InGaS3 [P21/m]
functional: rVV10
mean distance d_avg of the 3 nearest atoms from the S site: 2.511 Å

Sn3GeS4 [Pm]
functional: r2SCAN+rVV10
mean distance d_avg of the 3 nearest atoms from the S site: 2.590 Å

In2S2BrI [Cm]
functional: HSE06+D3
mean distance d_avg of the 3 nearest atoms from the S site: 2.529 Å